1. La-Al compound La5Al2 (Ibam, orthorhombic): DFT (r2SCAN) B0 39 GPa
2. CaMn(SO4)2 (P-3m1, trigonal): r2SCAN+U B0 80 GPa
3. palladium gold silicide (PdAuSi) (F-43m, cubic): DFT (r2SCAN) B0 156 GPa
4. potassium triselenide (Cmc2_1, orthorhombic): r2SCAN+rVV10 B0 20 GPa
5. cesium molybdenum bromide (Cs3Mo2Br9) (P6_3/mmc, hexagonal): r2SCAN+U+rVV10 B0 15 GPa
6. Zr-Pd-Ga compound Zr2PdGa8 (P4/mmm, tetragonal): DFT (r2SCAN) B0 106 GPa
7. LaBiZnFeO6 (Pc, monoclinic): r2SCAN+U B0 132 GPa
8. Rb2TcI4Br2 (C2/m): r2SCAN+rVV10 B0 15 GPa
9. SrP8N14 (Cmcm, orthorhombic): DFT (r2SCAN) B0 134 GPa
10. Zr-W-Fe compound ZrW3Fe8 (P3m1, trigonal): DFT (r2SCAN) B0 186 GPa
11. Rb2LiLa(BO3)2 (P2_1/c, monoclinic): DFT (r2SCAN) B0 57 GPa
12. Cu-Sn compound CuSn4 (P4/mmm, tetragonal): DFT (r2SCAN) B0 60 GPa